Q: What does AM05 give for Ge substituting for Ga (site 1 of 3) in MnGa (R-3m) (1 in 13)?
A: The electronic DOS in a window of about ±0.4 eV centered on the Fermi energy is 0.729 states/eV per atom, the spin polarization near EF is 0.24 %, the total spin magnetic moment of the cell is 30.79 Bohr magnetons and the largest local spin magnetic moment μ_spin is 2.668 Bohr magnetons.

Task: estimate the DFT-HSE06 result for the point defect Zn_{Al} in orthorhombic Ag5Al (Pmmn, no. 59) (site fraction 1/4).
Answer: electronic DOS in a window of about ±0.4 eV centered on the Fermi energy 0.253 states/eV per atom

Q: What does WC give for cubic Ta6PdPt (Pm-3, no. 200) (remark: doubtful: the average over energy may be far from the value at the Fermi level itself, and can even change the other way)?
A: The electronic DOS in a window of about ±0.4 eV centered on the Fermi energy is 0.985 states/eV per atom.

Q: What does DFT (LDA) give for Lu substituting for Pt in PtTe2 (P-3m1) (1 in 9)?
A: The electronic DOS in a window of about ±0.4 eV centered on the Fermi energy is 0.410 states/eV per atom.

Task: estimate the DFT-r2SCAN result for the point defect Co_{Fe} in rhombohedral SrSc2FeO6 (R-3, no. 148) (site fraction 1/4).
Answer: electronic DOS in a window of about ±0.4 eV centered on the Fermi energy 0.155 states/eV per atom, spin polarization near EF 63.68 %, total spin magnetic moment of the cell 15 Bohr magnetons and largest local spin magnetic moment μ_spin 3.074 Bohr magnetons

Q: What does SOGGA11 give for the point defect P_{C} (next to 3 Ta and 3 Ti) in trigonal Ti2TaAlC2 (P-3m1, no. 164) (site fraction 1/16)?
A: The electronic DOS in a window of about ±0.4 eV centered on the Fermi energy is 0.364 states/eV per atom.

Q: What does DFT-r2SCAN give for the point defect Hf_{Ta} (next to 2 Mo, 2 Ta and 4 W) in orthorhombic Ta3W3Mo2 (Amm2, no. 38) (site fraction 1/12)?
A: The electronic DOS in a window of about ±0.4 eV centered on the Fermi energy is 0.632 states/eV per atom.

Task: estimate the DFT-PBEsol result for Hf2Pt8AlNi5 (C2/m) (close pair).
Answer: electronic DOS in a window of about ±0.4 eV centered on the Fermi energy 0.969 states/eV per atom, spin polarization near EF -7.35 %, total spin magnetic moment of the cell 1.24 Bohr magnetons and largest local spin magnetic moment μ_spin 0.240 Bohr magnetons

Task: estimate the optB88-vdW result for the point defect Au_{Pd} in monoclinic Sc2Pd2Ge (C2/c, no. 15) (site fraction 1/12).
Answer: electronic DOS in a window of about ±0.4 eV centered on the Fermi energy 0.574 states/eV per atom

Task: estimate the DFT-PBEsol result for Cu substituting for Pd in SrMgPdAg (R3m) (1 in 8).
Answer: electronic DOS in a window of about ±0.4 eV centered on the Fermi energy 0.405 states/eV per atom

Task: estimate the optB88-vdW result for hexagonal Nb2GaB (P63/mmc, no. 194).
Answer: electronic DOS in a window of about ±0.4 eV centered on the Fermi energy 0.320 states/eV per atom

Task: estimate the DFT-r2SCAN result for the point defect Si_{In} in hexagonal Mg4In3 (P63/m, no. 176) (8.33% Si doping).
Answer: electronic DOS in a window of about ±0.4 eV centered on the Fermi energy 0.380 states/eV per atom